| compound | space group | theory | remark | result |
|---|---|---|---|---|
| orthorhombic Al3Mn3Si2Ge | Fmm2 | DFT-LDA | doubtful | harmonic mean of the directional hole effective masses 1.003 m_e |
| tetragonal ZrCu2F8 | I422 | r2SCAN+D3(BJ)-ATM | doubtful | harmonic mean of the directional hole effective masses 6.846 m_e |
| monoclinic SnMg3STeSe2 | Cm | mBJ | - | harmonic mean of the directional hole effective masses 0.492 m_e; median energy of optical transitions 4.521 eV |
| triclinic RuW2Se4 | P-1 | DFT (PBEsol) | - | harmonic mean of the directional hole effective masses 0.643 m_e; isotropic shear modulus μ (Hill approximation) 34.46 GPa; aggregate Young's modulus Y (VRH) 84.90 GPa; ν (Hill average) 0.232; longitudinal sound velocity v_l (polycrystalline) 3.319 km/s |
| monoclinic IrCuS2 | C2/m | DFT (PBEsol) | doubtful: the gap is so narrow that the bands may be inverted | harmonic mean of the directional hole effective masses 0.905 m_e |
| rhombohedral Cd3ZnO8 | R-3 | r2SCAN meta-GGA | - | harmonic mean of the directional hole effective masses 1.157 m_e |
| NaZn2GaO4 | I-42m | DFT (PBEsol) | - | harmonic mean of the directional hole effective masses 0.671 m_e; isotropic shear modulus μ (Hill approximation) 34.65 GPa; aggregate Young's modulus Y (VRH) 94.38 GPa; elastic stiffness coefficient c11 165.6 GPa; elastic stiffness coefficient c12 101.5 GPa; elastic stiffness coefficient c13 106.4 GPa |
| cubic AgScFr2Cl6 | Fm-3m | r2SCAN+SOC | - | harmonic mean of the directional hole effective masses 1.032 m_e |
| rhombohedral AlScBi2O6 | R3 | r2SCAN meta-GGA | doubtful | harmonic mean of the directional hole effective masses 1.917 m_e |
| YLuZn2P2O2 | P2/m | DFT (PBEsol) | - | harmonic mean of the directional hole effective masses 0.340 m_e; ΔH_mix relative to LuZnPO (R-3m) and YZnPO (R-3m) 0.455 meV/atom |
| monoclinic HgCd2Mg2SSe4 | Pm | r2SCAN meta-GGA | - | harmonic mean of the directional hole effective masses 0.335 m_e; median energy of optical transitions 5.626 eV; ΔH_mix relative to Mg2Cd3SSe4 (R3m) and Mg2Hg3SSe4 (R3m) 1.166 meV/atom |
| tetragonal Tl2PdBrCl5 | I4mm | DFT (PBEsol) | - | harmonic mean of the directional hole effective masses 1.035 m_e; maximum phonon frequency at Γ (simulation cell) 342.7 1/cm; isotropic shear modulus μ (Hill approximation) 9.05 GPa; aggregate Young's modulus Y (VRH) 23.69 GPa; ν (Hill average) 0.308; longitudinal sound velocity v_l (polycrystalline) 2.420 km/s |
| trigonal Ca2RaAs2 | P-3m1 | DFT (PBEsol) | doubtful | harmonic mean of the directional hole effective masses 0.965 m_e |
| trigonal SnCdPbS3 | P3m1 | PBEsol+D3 | - | harmonic mean of the directional hole effective masses 0.447 m_e |
| tetragonal CdLiCsSe2 | I-4m2 | N12 | - | harmonic mean of the directional hole effective masses 0.638 m_e; isotropic shear modulus μ (Hill approximation) 13.46 GPa; aggregate Young's modulus Y (VRH) 33.52 GPa; ν (Hill average) 0.245; longitudinal sound velocity v_l (polycrystalline) 2.881 km/s; S-wave velocity of the polycrystalline material 1.675 km/s |
| monoclinic In2Ag2GeO6 | C2/m | DFT-LDA | - | harmonic mean of the directional hole effective masses 1.833 m_e |
| monoclinic Cu2B2S2TeSe | C2 | SOGGA | doubtful | harmonic mean of the directional hole effective masses 0.406 m_e |
| H2P2ZrO6 | P-3 | HSE06+D3 | doubtful | harmonic mean of the directional hole effective masses 1.893 m_e |
| CaLa2ThN4 | I4/mmm | r2SCAN meta-GGA | - | harmonic mean of the directional hole effective masses 0.609 m_e |
| monoclinic Ga2Al3N3As2 | C2 | r2SCAN meta-GGA | - | harmonic mean of the directional hole effective masses 1.992 m_e; ΔH_mix relative to Ga5N3As2 (C2) and Al5N3As2 (C2) 36.24 meV/atom |
| Rb2Li2Zn2TeS3 | C2 | r2SCAN meta-GGA | doubtful | harmonic mean of the directional hole effective masses 0.795 m_e |
| monoclinic InSeF | C2/m | r2SCAN+D3(BJ) | - | harmonic mean of the directional hole effective masses 0.690 m_e |
| monoclinic Hg2CdZn3O6 | Cm | r2SCAN meta-GGA | doubtful | harmonic mean of the directional hole effective masses 1.238 m_e |
| KNaZnSe2 | C2/c | r2SCAN meta-GGA | - | harmonic mean of the directional hole effective masses 0.898 m_e |